Relaxed structures from a DFT study of Si on As's site at the As core of the Lomer edge dislocation in GaAs (F-43m)

They can include metastable forms and reference structures, such as a clean host or a free molecule. Learned potentials proposed many of the starting structures, and made any amorphous part.

The defect in the dipole's cell (As279Ga280Si, net moment 0.4 μB), relaxed in r2SCAN:
560
Lattice="19.9079 -20.1493 -2.0116 19.9108 20.1493 1.9971 0 0 16.0337" pbc="T T T"
Ga 19.944 -18.003 -0.008
As 22.041 -16.564 -0.01
As 18.069 -16.508 -0.009
Ga 24.438 -12.284 -0.011
Ga 20.447 -12.248 -0.01
Ga 16.55 -12.14 -0.008
Ga 12.633 -11.976 -0.006
As 26.515 -10.885 -0.01
As 18.536 -10.751 -0.008
As 22.459 -10.811 -0.01
As 10.616 -10.669 -0.004
As 14.641 -10.674 -0.008
Ga 8.625 -6.671 -0.002
Ga 12.602 -6.672 -0.007
Ga 16.507 -6.561 -0.008
Ga 20.38 -6.474 -0.009
Ga 24.394 -6.464 -0.01
Ga 28.49 -6.371 -0.011
Ga 32.579 -6.373 -0.016
As 10.615 -5.363 -0.004
As 6.719 -5.223 -0.002
As 14.51 -5.223 -0.006
As 18.364 -5.036 -0.008
As 22.328 -5.025 -0.008
As 26.369 -4.972 -0.007
As 34.694 -4.986 -0.006
As 30.529 -4.852 0.009
Ga 9.394 -1.24 -0.005
Ga 11.828 -1.242 -0.003
Ga 5.543 -0.822 -0.002
Ga 15.68 -0.822 -0.006
Ga 1.527 -0.74 0.001
Ga 19.698 -0.741 -0.007
Ga 23.738 -0.696 -0.007
Ga 33.204 -0.663 0.047
Ga 37.299 -0.698 -0.001
Ga 27.834 -0.625 0.004
As 19.543 -19.403 1.994
Ga 18.293 -15.095 1.994
Ga 22.26 -15.142 1.994
As 20.33 -13.67 1.994
As 24.349 -13.739 1.993
As 16.477 -13.516 1.996
Ga 18.54 -9.358 1.996
Ga 22.466 -9.365 1.994
Ga 26.512 -9.391 1.994
Ga 10.615 -9.327 2
Ga 14.634 -9.329 1.996
As 8.604 -8.013 2.002
As 12.627 -8.013 1.997
As 16.585 -7.93 1.996
As 20.479 -7.898 1.995
As 24.473 -7.927 1.994
As 28.518 -7.874 1.993
Ga 10.61 -4.032 2
Ga 6.835 -3.861 2.003
Ga 14.389 -3.862 1.997
Ga 18.168 -3.624 1.996
Ga 22.141 -3.592 1.995
Ga 26.244 -3.505 1.994
Ga 34.744 -3.496 1.991
Ga 30.665 -3.3 1.994
As 8.786 -2.516 1.998
As 12.439 -2.517 2.003
As 5.111 -2.214 2.002
As 16.115 -2.213 1.999
As 20.054 -2.146 1.997
As 24.066 -2.116 1.996
As 36.968 -2.129 1.99
As 28.246 -2.032 1.994
Si 32.835 -2.021 1.992
Ga 8.182 1.908 2
Ga 13.042 1.906 2.001
Ga 4.051 2.098 2.002
Ga 17.177 2.096 1.999
Ga 21.194 2.146 1.997
Ga 25.133 2.206 1.996
Ga 35.921 2.198 1.99
Ga 28.798 2.684 1.993
Ga 32.259 2.671 1.992
As 10.615 3.103 2.001
As 6.24 3.464 2
As 14.99 3.46 2.002
As 19.098 3.582 2
As 23.071 3.639 1.998
As 26.773 3.936 1.994
As 34.281 3.932 1.991
As 30.532 4.281 1.993
Ga 8.604 7.718 2.001
Ga 12.632 7.717 2
Ga 16.704 7.862 2
Ga 20.697 7.898 1.999
Ga 24.592 8.01 1.997
Ga 28.509 8.175 1.994
As 10.618 9.24 2.001
As 14.628 9.261 2.001
As 18.684 9.332 2
As 22.605 9.397 1.998
As 26.502 9.476 1.996
Ga 24.632 13.588 1.997
Ga 16.752 13.676 1.995
Ga 20.759 13.675 1.998
As 18.812 15.122 2
As 22.775 15.112 1.997
Ga 33.204 -0.662 3.937
Ga 19.944 -18.004 3.996
As 22.041 -16.565 3.998
As 18.071 -16.506 4
Ga 24.438 -12.284 3.997
Ga 20.446 -12.249 3.998
Ga 16.55 -12.14 4
Ga 12.634 -11.975 4.002
As 26.515 -10.885 3.997
As 18.536 -10.751 4
As 22.459 -10.811 3.998
As 10.616 -10.668 4.004
As 14.641 -10.674 4.001
Ga 8.625 -6.671 4.006
Ga 12.602 -6.672 4.001
Ga 16.507 -6.561 4
Ga 20.381 -6.474 3.999
Ga 24.394 -6.464 3.998
Ga 28.49 -6.371 3.998
Ga 32.58 -6.373 4.002
As 10.615 -5.363 4.004
As 6.719 -5.223 4.006
As 14.51 -5.223 4.002
As 18.364 -5.035 4
As 22.328 -5.025 3.999
As 26.369 -4.972 3.995
As 34.694 -4.986 3.989
As 30.529 -4.853 3.977
Ga 9.394 -1.24 4.004
Ga 11.829 -1.242 4.006
Ga 5.543 -0.822 4.006
Ga 15.68 -0.822 4.002
Ga 1.527 -0.74 4.005
Ga 19.698 -0.741 4.001
Ga 23.738 -0.696 3.998
Ga 37.299 -0.698 3.981
Ga 27.833 -0.624 3.984
As 7.744 0.525 4.003
As 13.482 0.523 4.006
As 3.67 0.695 4.006
As 17.558 0.693 4.003
As 21.591 0.747 4.001
As 25.63 0.821 4
As 35.411 0.823 3.996
As 29.29 1.35 3.998
As 31.776 1.344 4.007
Ga 10.616 4.632 4.005
Ga 6.405 4.909 4.004
Ga 14.826 4.906 4.005
Ga 18.881 5.006 4.004
Ga 22.85 5.053 4.002
Ga 26.681 5.308 3.998
Ga 34.373 5.304 3.993
Ga 30.528 5.579 3.996
As 8.583 6.211 4.005
As 12.65 6.21 4.005
As 16.792 6.406 4.005
As 20.812 6.474 4.004
As 24.665 6.634 4.001
As 28.518 6.842 3.998
As 32.537 6.841 3.996
Ga 10.623 10.75 4.005
Ga 14.636 10.757 4.004
Ga 18.677 10.78 4.004
Ga 22.601 10.791 4.002
Ga 26.507 10.821 4
As 16.673 12.217 4.004
As 20.662 12.249 4.002
As 24.556 12.219 4.001
As 12.63 12.274 4.004
Ga 22.969 16.526 4.001
Ga 18.992 16.562 4.002
As 21.084 18.002 4
As 19.543 -19.402 6.003
Ga 18.293 -15.095 6.003
Ga 22.259 -15.142 6.002
As 20.33 -13.67 6.003
As 24.348 -13.739 6.001
As 16.478 -13.514 6.005
Ga 18.54 -9.358 6.004
Ga 22.465 -9.365 6.002
Ga 26.509 -9.394 6.002
Ga 10.615 -9.327 6.008
Ga 14.634 -9.329 6.004
As 8.604 -8.013 6.011
As 12.627 -8.013 6.006
As 16.585 -7.929 6.005
As 20.479 -7.898 6.003
As 24.472 -7.927 6.001
As 28.515 -7.878 6
Ga 10.61 -4.032 6.008
Ga 6.834 -3.861 6.011
Ga 14.389 -3.862 6.006
Ga 18.168 -3.624 6.004
Ga 22.143 -3.594 6.003
Ga 26.239 -3.516 5.999
Ga 34.808 -3.526 5.99
Ga 30.554 -3.373 5.991
As 8.785 -2.516 6.007
As 12.438 -2.517 6.011
As 5.109 -2.214 6.01
As 16.116 -2.213 6.007
As 20.056 -2.146 6.005
As 24.068 -2.115 6.003
As 36.975 -2.117 5.992
As 28.238 -2.022 5.997
As 32.822 -2.011 6
Ga 8.181 1.907 6.008
Ga 13.042 1.906 6.009
Ga 4.05 2.098 6.01
Ga 17.178 2.096 6.007
Ga 21.194 2.146 6.005
Ga 25.133 2.206 6.002
Ga 35.923 2.204 5.986
Ga 28.795 2.685 5.998
Ga 32.258 2.69 5.995
As 10.615 3.102 6.009
As 6.239 3.464 6.008
As 14.99 3.46 6.01
As 19.098 3.581 6.008
As 23.071 3.639 6.006
As 26.771 3.937 6.003
As 34.284 3.938 6.001
As 30.524 4.287 6.004
Ga 8.604 7.718 6.009
Ga 12.632 7.717 6.009
Ga 16.704 7.862 6.009
Ga 20.697 7.898 6.008
Ga 24.592 8.01 6.005
Ga 28.51 8.175 6.002
As 10.618 9.24 6.008
As 14.628 9.261 6.008
As 18.684 9.332 6.009
As 22.605 9.397 6.006
As 26.502 9.476 6.004
Ga 24.631 13.588 6.005
Ga 16.751 13.676 6.013
Ga 20.759 13.675 6.006
As 18.812 15.122 6.004
As 22.775 15.113 6.005
Ga 19.942 -18.005 8.008
As 22.039 -16.565 8.006
As 18.069 -16.509 8.008
Ga 24.437 -12.285 8.006
Ga 20.447 -12.248 8.007
Ga 16.55 -12.138 8.009
Ga 12.634 -11.973 8.011
As 26.514 -10.887 8.006
As 18.537 -10.75 8.008
As 22.459 -10.811 8.006
As 10.616 -10.667 8.012
As 14.641 -10.673 8.009
Ga 8.624 -6.671 8.015
Ga 12.601 -6.672 8.01
Ga 16.507 -6.561 8.009
Ga 20.38 -6.475 8.008
Ga 24.39 -6.467 8.006
Ga 28.478 -6.382 8.005
Ga 32.581 -6.385 8.005
As 10.614 -5.363 8.013
As 6.718 -5.222 8.015
As 14.509 -5.223 8.011
As 18.364 -5.035 8.009
As 22.328 -5.025 8.008
As 26.366 -4.973 8.005
As 34.687 -4.977 8.002
As 30.528 -4.86 8.004
Ga 9.393 -1.24 8.012
Ga 11.828 -1.242 8.014
Ga 5.542 -0.822 8.014
Ga 15.68 -0.822 8.011
Ga 1.527 -0.742 8.014
Ga 19.699 -0.742 8.009
Ga 23.739 -0.698 8.007
Ga 37.308 -0.702 7.997
Ga 27.832 -0.624 8.001
Ga 33.222 -0.629 8.003
As 7.743 0.524 8.012
As 13.482 0.523 8.014
As 3.668 0.695 8.014
As 17.559 0.693 8.011
As 21.593 0.746 8.009
As 25.631 0.82 8.008
As 35.421 0.823 7.999
As 29.286 1.349 8.005
As 31.773 1.35 8.003
Ga 10.616 4.631 8.013
Ga 6.404 4.908 8.013
Ga 14.826 4.905 8.013
Ga 18.881 5.005 8.012
Ga 22.851 5.053 8.01
Ga 26.68 5.309 8.007
Ga 34.374 5.308 8.003
Ga 30.526 5.584 8.007
As 8.582 6.21 8.013
As 12.65 6.208 8.013
As 16.792 6.405 8.013
As 20.813 6.474 8.012
As 24.665 6.634 8.009
As 28.515 6.845 8.008
As 32.537 6.843 8.005
Ga 10.619 10.745 8.014
Ga 14.637 10.752 8.014
Ga 18.68 10.776 8.015
Ga 22.601 10.791 8.01
Ga 26.507 10.822 8.008
As 16.676 12.211 8.015
As 20.662 12.249 8.01
As 24.556 12.219 8.009
As 12.63 12.267 8.012
Ga 22.967 16.525 8.009
Ga 18.993 16.555 8.007
As 21.081 18.003 8.007
As 19.543 -19.402 10.014
Ga 18.293 -15.095 10.012
Ga 22.258 -15.143 10.011
As 20.33 -13.671 10.011
As 24.347 -13.74 10.01
As 16.478 -13.514 10.013
Ga 18.54 -9.358 10.013
Ga 22.465 -9.366 10.011
Ga 26.507 -9.396 10.01
Ga 10.615 -9.327 10.017
Ga 14.634 -9.329 10.013
As 8.604 -8.013 10.019
As 12.627 -8.013 10.015
As 16.585 -7.929 10.014
As 20.479 -7.898 10.012
As 24.472 -7.928 10.011
As 28.515 -7.879 10.01
Ga 10.61 -4.032 10.017
Ga 6.834 -3.861 10.02
Ga 14.389 -3.862 10.014
Ga 18.168 -3.624 10.013
Ga 22.142 -3.595 10.012
Ga 26.235 -3.52 10.011
Ga 34.819 -3.526 10.009
Ga 30.535 -3.37 10.01
As 8.785 -2.516 10.015
As 12.438 -2.517 10.02
As 5.109 -2.214 10.019
As 16.116 -2.213 10.015
As 20.056 -2.146 10.014
As 24.068 -2.116 10.012
As 36.98 -2.116 10.007
As 28.232 -2.021 10.011
As 32.823 -2.022 10.009
Ga 8.181 1.907 10.017
Ga 13.043 1.906 10.018
Ga 4.049 2.097 10.019
Ga 17.178 2.096 10.015
Ga 21.195 2.145 10.014
Ga 25.135 2.204 10.013
Ga 35.918 2.202 10.006
Ga 28.795 2.684 10.01
Ga 32.259 2.683 10.009
As 10.614 3.102 10.017
As 6.238 3.464 10.016
As 14.99 3.459 10.018
As 19.099 3.581 10.016
As 23.072 3.638 10.015
As 26.772 3.937 10.011
As 34.282 3.937 10.008
As 30.527 4.284 10.01
Ga 8.603 7.715 10.018
Ga 12.632 7.714 10.018
Ga 16.705 7.86 10.018
Ga 20.698 7.896 10.017
Ga 24.592 8.011 10.013
Ga 28.508 8.178 10.011
As 10.617 9.237 10.017
As 14.628 9.258 10.017
As 18.685 9.33 10.018
As 22.605 9.397 10.015
As 26.5 9.478 10.013
Ga 24.631 13.588 10.014
Ga 16.754 13.678 10.016
Ga 20.76 13.674 10.014
As 18.812 15.123 10.013
As 22.774 15.113 10.013
Ga 19.943 -18.004 12.02
As 22.04 -16.565 12.015
As 18.071 -16.507 12.016
Ga 24.437 -12.285 12.014
Ga 20.446 -12.249 12.016
Ga 16.55 -12.14 12.018
Ga 12.634 -11.975 12.02
As 26.514 -10.887 12.015
As 18.536 -10.751 12.017
As 22.459 -10.812 12.015
As 10.616 -10.668 12.021
As 14.641 -10.674 12.017
Ga 8.624 -6.671 12.024
Ga 12.601 -6.672 12.018
Ga 16.507 -6.561 12.018
Ga 20.38 -6.475 12.016
Ga 24.39 -6.467 12.016
Ga 28.478 -6.382 12.016
Ga 32.581 -6.385 12.014
As 10.614 -5.363 12.021
As 6.718 -5.222 12.023
As 14.509 -5.223 12.019
As 18.364 -5.035 12.018
As 22.328 -5.025 12.017
As 26.366 -4.974 12.017
As 34.687 -4.978 12.015
As 30.528 -4.86 12.016
Ga 9.393 -1.24 12.021
Ga 11.828 -1.242 12.023
Ga 5.542 -0.822 12.023
Ga 15.68 -0.822 12.019
Ga 1.527 -0.742 12.025
Ga 19.699 -0.742 12.018
Ga 23.739 -0.698 12.018
Ga 37.308 -0.701 12.016
Ga 27.832 -0.624 12.021
Ga 33.222 -0.629 12.015
As 7.743 0.525 12.021
As 13.482 0.523 12.023
As 3.668 0.695 12.023
As 17.559 0.693 12.02
As 21.593 0.746 12.019
As 25.631 0.82 12.019
As 35.421 0.823 12.014
As 29.286 1.349 12.015
As 31.773 1.35 12.015
Ga 10.616 4.63 12.021
Ga 6.404 4.907 12.021
Ga 14.826 4.904 12.022
Ga 18.882 5.004 12.02
Ga 22.851 5.052 12.019
Ga 26.68 5.308 12.016
Ga 34.374 5.308 12.013
Ga 30.526 5.584 12.012
As 8.582 6.208 12.021
As 12.65 6.207 12.021
As 16.793 6.404 12.022
As 20.814 6.472 12.02
As 24.665 6.634 12.017
As 28.515 6.845 12.014
As 32.537 6.843 12.012
Ga 10.619 10.743 12.021
Ga 14.638 10.75 12.021
Ga 18.679 10.779 12.021
Ga 22.601 10.79 12.019
Ga 26.506 10.822 12.018
As 16.673 12.216 12.021
As 20.662 12.249 12.019
As 24.555 12.22 12.018
As 12.63 12.267 12.021
Ga 22.968 16.525 12.018
Ga 18.997 16.553 12.019
As 21.081 18.003 12.017
As 19.543 -19.403 14.023
Ga 18.293 -15.095 14.022
Ga 22.259 -15.142 14.02
As 20.33 -13.67 14.02
As 24.349 -13.739 14.018
As 16.477 -13.516 14.022
Ga 18.54 -9.359 14.021
Ga 22.465 -9.366 14.019
Ga 26.509 -9.394 14.019
Ga 10.615 -9.327 14.025
Ga 14.634 -9.33 14.022
As 8.604 -8.013 14.027
As 12.627 -8.013 14.023
As 16.585 -7.93 14.022
As 20.479 -7.898 14.021
As 24.472 -7.928 14.02
As 28.515 -7.878 14.021
Ga 10.61 -4.032 14.025
Ga 6.834 -3.861 14.028
Ga 14.389 -3.862 14.023
Ga 18.168 -3.624 14.022
Ga 22.142 -3.594 14.022
Ga 26.239 -3.517 14.023
Ga 34.808 -3.526 14.027
Ga 30.553 -3.374 14.028
As 8.785 -2.516 14.024
As 12.439 -2.517 14.028
As 5.109 -2.214 14.027
As 16.116 -2.213 14.024
As 20.056 -2.146 14.023
As 24.069 -2.115 14.022
As 36.976 -2.117 14.021
As 28.238 -2.022 14.025
As 32.822 -2.011 14.018
Ga 8.181 1.907 14.025
Ga 13.042 1.906 14.026
Ga 4.05 2.098 14.028
Ga 17.178 2.096 14.024
Ga 21.195 2.146 14.023
Ga 25.134 2.205 14.024
Ga 35.923 2.204 14.026
Ga 28.795 2.685 14.022
Ga 32.258 2.69 14.022
As 10.615 3.102 14.026
As 6.239 3.464 14.025
As 14.99 3.46 14.027
As 19.098 3.581 14.025
As 23.072 3.638 14.023
As 26.772 3.937 14.019
As 34.284 3.938 14.015
As 30.524 4.287 14.015
Ga 8.603 7.715 14.025
Ga 12.632 7.714 14.025
Ga 16.705 7.86 14.025
Ga 20.698 7.896 14.023
Ga 24.592 8.01 14.022
Ga 28.51 8.175 14.02
As 10.617 9.237 14.026
As 14.629 9.258 14.025
As 18.685 9.33 14.024
As 22.606 9.396 14.023
As 26.502 9.476 14.022
Ga 24.631 13.588 14.023
Ga 16.754 13.677 14.025
Ga 20.76 13.674 14.024
As 18.812 15.123 14.024
As 22.774 15.113 14.022
As 7.744 0.525 16.029
As 13.482 0.523 16.031
As 3.669 0.695 16.032
As 17.558 0.693 16.028
As 21.591 0.747 16.027
As 25.63 0.821 16.027
As 35.41 0.823 16.017
As 29.29 1.349 16.022
As 31.777 1.345 16.011
Ga 10.616 4.631 16.03
Ga 6.405 4.908 16.03
Ga 14.826 4.905 16.03
Ga 18.881 5.005 16.029
Ga 22.85 5.053 16.027
Ga 26.681 5.308 16.025
Ga 34.373 5.304 16.023
Ga 30.528 5.579 16.023
As 8.583 6.21 16.03
As 12.65 6.209 16.03
As 16.792 6.405 16.03
As 20.812 6.474 16.029
As 24.665 6.634 16.026
As 28.518 6.842 16.024
As 32.537 6.841 16.021
Ga 10.62 10.745 16.028
Ga 14.638 10.752 16.028
Ga 18.68 10.776 16.027
Ga 22.601 10.79 16.027
Ga 26.507 10.821 16.026
As 16.675 12.212 16.027
As 20.662 12.249 16.028
As 24.556 12.219 16.026
As 12.63 12.267 16.03
Ga 22.967 16.525 16.027
Ga 18.993 16.555 16.031
As 21.081 18.003 16.027
